Simulation summary

- CHCHCC* → CHCC* + CH* on Cu(111): r2SCAN+rVV10//rev-vdW-DF2 (remark: not checked against measurements) surface reaction energy ΔE, each adsorbate in its own cell 1.55 eV
- the gas-phase dissociative ionization e⁻ + BeI → Be + I⁺ + 2 e⁻: PBE0-D3(BJ)//ωB97X-D3(BJ) (remark: not checked against measurements) thermochemical reaction threshold ΔE(0 K) 12.95 eV
- 0.25 ML O(fcc)/Ir(111)-(2×2), surface Ir atom (bonded to O and 9 Ir, and to Cl of the adsorbate; 1.2 Å below the adsorbate-free surface's top heavy atom; one of 3 alike) beside reacted ClF3 (split into Cl (on Ir) and 3 × F (on Ir)), coverage 0.98 per nm²: RPBE ΔSCF on r2SCAN+rVV10 geometries (remark: its lab check passed, but had no case like this; other products may be lower) binding energy Eb of the iridium 4f7/2 level with respect to the Fermi energy after calibration to one experimental line 60.80 eV, iridium 4f7/2 core-electron binding energy shift (ΔCEBE) from the same level in the substrate -0.01 eV
- aqueous Si(OH)3-OSi(OH)3 + H3PO4 reaction (Si–O cleavage, SiO2 cluster model), 3 further explicit waters, etchant at 1 mol/L, associative path: ωB97M-V/SMD//B3LYP-D4 (remark: this method missed its lab check) overall free-energy barrier ΔG‡ (25 °C, largest climb from the reactants or any earlier minimum) 74.7 kJ mol⁻¹, base-10 logarithm of the per-bond Eyring rate in s⁻¹ at 25 °C and an etchant concentration of 1 mol L⁻¹ -0.3, log10 of the bimolecular Eyring rate constant per bond (L mol⁻¹ s⁻¹, 25 °C, dilute limit) -0.3